{"compound": "C₂KPtRb", "space_group": "P3m1", "method": "r2SCAN + spin-orbit coupling", "spin splitting of the valence band [meV]": 0.00, "CB spin splitting [meV]": 1}
{"compound": "C11H12Cl2N6O", "space_group": "P-1", "method": "r2SCAN+rVV10", "calculated electronic band gap [eV]": 3.11}
{"compound": "AlHf₃Ir₂NiZn₂", "space_group": "Amm2", "method": "r²SCAN", "real relative permittivity (n² − k²) at 633 nm": 2.3, "imaginary part of the dielectric constant at a wavelength of 633 nm": 19}
{"compound": "Hf2Pt2InSb", "space_group": "I-42d", "method": "r2SCAN shifted to the HSE06 gap", "calculated absorption onset energy minus bandgap [eV]": 0.40, "direct absorption onset at α = 10 μm⁻¹ [eV]": 2.09, "α_direct at λ = 589 nm [per μm]": 11, "ideal solar cell efficiency for a 0.5 μm thick absorber with direct absorption only [%]": 20.9}
{"compound": "MnNb₂W", "space_group": "P4/mmm", "method": "r²SCAN", "imaginary part of the interband dielectric function at 3 eV": 20, "imaginary part of the interband dielectric function at 5 eV": 16}
{"compound": "LaU2O6", "space_group": "P21", "method": "r2SCAN+U", "heat of formation [eV per atom]": -3.73}
{"compound": "CuSr₂Zn₇", "space_group": "P4̄m2", "method": "r²SCAN", "average volume per atom [Å³/atom]": 19.7}
{"compound": "CuMg₂PtSc₂Zn₂", "space_group": "P4̄m2", "method": "r²SCAN", "⟨V_Bader⟩(Sc) [Å^3]": 11.3, "⟨V_Bader⟩(Mg) [Å^3]": 5.8, "⟨V_Bader⟩(Pt) [Å^3]": 31.1, "⟨V_Bader⟩(Cu) [Å^3]": 24.4, "⟨V_Bader⟩(Zn) [Å^3]": 22.5}
{"compound": "AmCa₄N₅", "space_group": "I4/m", "method": "r²SCAN", "heat of formation [eV per atom]": -0.97}
{"compound": "HoNiO3", "space_group": "Pnma", "method": "r2SCAN+U", "Drude plasma frequency [eV]": 2.03, "rms Fermi velocity ⟨v_F²⟩^(1/2) [×10⁵ m/s]": 3.63, "product of resistivity and mean free path [×10⁻¹⁶ Ω m²]": 46.3, "minimum plasma energy ħω_p [eV]": 1.89, "maximum plasma frequency [eV]": 2.11, "best-axis ρλ [×10⁻¹⁶ Ω m²]": 40.1}
{"compound": "CoLaNaO₆W", "space_group": "P2₁", "method": "r2SCAN+U", "separation of the two highest valence bands in the VBM spin channel [eV]": 0.00}
{"compound": "La2Ir3ZnAl4", "space_group": "P-4m2", "method": "r²SCAN", "position of the reflectivity dip [nm]": 580, "reflectance at the dip [%]": 52}
{"compound": "Ni4Rh5", "space_group": "I4/mmm", "method": "r2SCAN + spin-orbit coupling", "Ni orbital magnetic moment (spin quantization axis along c) [μB]": 0.058, "local orbital moment on Ni for spin quantisation along the a axis [μB]": 0.051}
{"compound": "CaMnO₆Si₂", "space_group": "C2/c", "method": "r2SCAN+U", "largest sphere-integrated spin magnetisation [μB]": 4.22}
{"compound": "thulium nitrate (Tm(NO₃)₃)", "space_group": "P2₁/c", "method": "r2SCAN+rVV10", "elastic tensor component C44 [GPa]": 10.4, "elastic tensor component C55 [GPa]": 10.7, "elastic tensor component C66 [GPa]": 19.4, "elastic tensor component C15 [GPa]": -5.5, "elastic tensor component C25 [GPa]": -3.2, "elastic tensor component C35 [GPa]": -6.1}
{"compound": "Ag₂Br₆Rh", "space_group": "P3̄1m", "method": "r2SCAN+rVV10", "silver site moment [μB]": 0.13, "rhodium site moment [μB]": 0.08, "bromine site moment [μB]": 0.07}
{"compound": "CaO₆Pb₂W", "space_group": "P2₁/c", "method": "r²SCAN", "d_NN(W–O) [Å]": 1.93, "d_NN(Ca–O) [Å]": 2.32, "d_NN(Pb–O) [Å]": 2.49}
{"compound": "Cl₇Tl₃U", "space_group": "P1", "method": "r2SCAN+U", "average volume per atom [Å³/atom]": 32.3}
{"compound": "Bi₅Co₂Hf₄", "space_group": "P2/m", "method": "r2SCAN+rVV10", "largest sphere-integrated spin magnetisation [μB]": 0.64}
{"compound": "S₃TcU", "space_group": "Pnma", "method": "r²SCAN", "⟨V_Bader⟩(U) [Å^3]": 18.2, "⟨V_Bader⟩(Tc) [Å^3]": 14.2, "⟨V_Bader⟩(S) [Å^3]": 19.9}
{"compound": "Ca₃Ge₂Sr", "space_group": "Pmc2₁", "method": "r2SCAN shifted to the HSE06 gap", "calculated absorption onset energy minus bandgap [eV]": 0.16, "direct absorption onset at α = 10 μm⁻¹ [eV]": 1.69, "α_direct at λ = 589 nm [per μm]": 50, "ideal solar cell efficiency for a 0.5 μm thick absorber with direct absorption only [%]": 23.8}
{"compound": "Pd₃PtZr₄", "space_group": "Pm", "method": "r²SCAN", "position of the reflectivity dip [nm]": 410, "reflectance at the dip [%]": 38}
{"compound": "KCaZnBr5", "space_group": "C2/c", "method": "r2SCAN+rVV10", "VB1–VB2 splitting [eV]": 0.03}
{"compound": "3R-niobium disulfide", "method": "HSE06", "magnitude of the largest Nb magnetic moment within atomic spheres [μB]": 0.50}